Within r²SCAN, an O atom (bonded to 2 In, 1 Ga and 1 Zn; 2.53 Å from the defect) at interstitial H (charge -1; as H on metal; nearest metals Zn at 1.8 Å, In at 1.9 Å, Zn at 2.5 Å, In at 3.4 Å and Zn at 3.5 Å) in a-InGaZnO4 (cooling rate 3 K/ps) (remark: such values missed their lab check; a learned potential made the glass; usually not the lowest form at this charge; includes a lasting rearrangement of the glass) is found to have a quadrupole coupling C_Q of ¹⁷O of 2.54 MHz and a field-gradient asymmetry η of 0.45.